Calculated properties

With BLYP, we obtain for HfAuIn (space group Cmcm) a DOS within ~0.4 eV of EF of 0.397 states/eV per atom.
With HISS, we obtain for a Hf substitutional on Nb (next to 7 Mo and 1 Nb) in Nb9Mo7 (space group Pm-3m) (1 in every 18 substituted) a DOS within ~0.4 eV of EF of 0.707 states/eV per atom.
With r2SCAN+SOC, we obtain for a neutral Nb-site vacancy (site 3 of 3) in ZrNb3C3 (space group R3m) (28-atom supercell) a DOS within ~0.4 eV of EF of 0.491 states/eV per atom.
With r2SCAN, we obtain for BaSr3Ni2Bi2O12 (space group P-4m2) a DOS within ~0.4 eV of EF of 0.131 states/eV per atom.
With r2SCAN, we obtain for Y5Ge2O12 (space group C2/m) a DOS within ~0.4 eV of EF of 0.639 states/eV per atom.
Calculations on a Nb substitutional on Ti in MgTiPt6 (space group P4/mmm) (1 in every 4 substituted) with PBEsol yield a DOS within ~0.4 eV of EF of 0.544 states/eV per atom.
Calculations on neutral Cu in an interstitial position in In3As2Sb (space group P-3m1) (24-atom supercell) with r2SCAN yield a DOS within ~0.4 eV of EF of 0.408 states/eV per atom.
With HSE06, we obtain for PdPtNi2GeTi (space group P4mm) (remark: doubtful: the average over energy may be far from the value at the Fermi level itself, and can even change the other way) a DOS within ~0.4 eV of EF of 0.289 states/eV per atom.
With r2SCAN, we obtain for Pd7GaAs2 (space group I4/mmm) a DOS within ~0.4 eV of EF of 0.363 states/eV per atom.
With HSE06, we obtain for a Cd substitutional on Mn in MnNi3 (space group P6_3/mmc) (1 in every 6 substituted) (remark: doubtful: the cells may be in different spin or electronic states, so their differences needn't come from the stated change) a DOS within ~0.4 eV of EF of 0.304 states/eV per atom, a spin polarization near the Fermi level of -33.60 %, a M_tot per cell of 34.57 μ_B and a highest spin moment of any atom of 4.039 μ_B.
Calculations on neutral Rh on the Sb site in Zr6RhSb2 (space group P31m) (27-atom supercell) with PBEsol yield a DOS within ~0.4 eV of EF of 0.911 states/eV per atom.
Calculations on a Hf substitutional on Zr in Zr2Ni2GeSb (space group Fdd2) (1 in every 8 substituted) with BEEF-vdW yield a DOS within ~0.4 eV of EF of 0.409 states/eV per atom.